Boltzmann equation in r2SCAN+rVV10 predicts that La$_{3}$CuGeSe$_{7}$ in No. 173 has a share of the lattice thermal conductivity that is tunnelling between modes at 300 K by the Boltzmann equation in r2SCAN of 9.58 %, a ratio of the best direction's lattice thermal conductivity to the worst's at 300 K by the Boltzmann equation in r2SCAN of 1.28, a lattice thermal conductivity in its worst direction at 300 K by the Boltzmann equation in r2SCAN of 1.59 W/(m K), a mean width of the phonons, as a share of their frequency, at 300 K by the Boltzmann equation in r2SCAN of 1.92 % and a mean lattice thermal conductivity at 300 K by the Boltzmann equation in r2SCAN of 1.73 W/(m K).
r2SCAN meta-GGA gives BiCuTe$_{2}$ (01$\bar{1}$3) in No. 156 a surface energy of 0.2 J/m2.
r2SCAN meta-GGA predicts that Ta$_{4}$W$_{3}$Ru in No. 47 has a formation energy of -0.2 eV/atom.
r2SCAN+U predicts that Fe$_{6}$GaTi$_{5}$O$_{18}$ in No. 1 has a density of 4.92 g/cm³ and an energy above competing phases of 15 meV/atom.
r2SCAN meta-GGA gives TiSnO$_{4}$ in No. 109 a density of 5.66 g/cm³, an energy above competing phases of 49 meV/atom and a cohesive energy of 5.74 eV/atom.
r2SCAN meta-GGA predicts that HfCoAl$_{2}$ in No. 63 has a shear modulus of 83 GPa and a Young's modulus of 210 GPa.
r2SCAN meta-GGA predicts that CaTa$_{2}$N$_{4}$ in No. 40 has a lattice thermal conductivity along a at 300 K by the Boltzmann equation in r2SCAN of 6.95 W/(m K), a lattice thermal conductivity along b at 300 K by the Boltzmann equation in r2SCAN of 6.95 W/(m K), a lattice thermal conductivity along c at 300 K by the Boltzmann equation in r2SCAN of 16.67 W/(m K), a free path beyond which half of the heat is carried at 300 K by the Boltzmann equation in r2SCAN of 28.7 nm, a mean lattice thermal conductivity with one isotope of each element at 300 K by the Boltzmann equation in r2SCAN of 10.26 W/(m K) and a share of the heat-carrying phonons' scattering that is by four-phonon collisions at 300 K by the Boltzmann equation in r2SCAN of 5.1 %.
r2SCAN+rVV10 predicts that Dy$_{3}$TlS (111) in No. 62 has a surface energy of 1.3 J/m2.
r2SCAN meta-GGA gives Ca$_{3}$Au$_{2}$Ge$_{3}$ in No. 63 a density of 6.88 g/cm³, an energy above competing phases of 30 meV/atom, a cohesive energy of 3.84 eV/atom and a states at Fermi level of 0.34 per eV per atom.
r2SCAN meta-GGA gives SrCa$_{2}$Rh in No. 63 a density of 3.50 g/cm³, an energy above competing phases of 26 meV/atom, a cohesive energy of 3.11 eV/atom and a states at Fermi level of 0.59 per eV per atom.
r2SCAN meta-GGA gives the (012) surface of BaIrIn4 in Pmma a surface energy of 0.8 J/m2.
r2SCAN meta-GGA predicts that Sc$_{5}$Si$_{2}$S$_{2}$ in No. 64 has a shear modulus of 54 GPa and a Young's modulus of 136 GPa.